Simulation summary

| Compound | Symmetry | System | Functional | Remark | Isotropic ¹⁰¹Ru hyperfine coupling a [MHz] | Axial ¹⁰¹Ru hyperfine coupling b (A∥ = a + 2b) [MHz] |
|---|---|---|---|---|---|---|
| C | Fd-3m | Ru<sub>C</sub> center, charge +1, spin 1/2, about D2d symmetry, nucleus: Ru with 12 C at 1.82 to 2.58 Å, part of the defect and with the most spin | PBEsol on HSE06 geometries | transition-metal guests' couplings missed their lab check; another electronic state than HSE06's; not a gapped ground state in this method; the orbital term is left out, and may be large | 7.56 | -14.0 |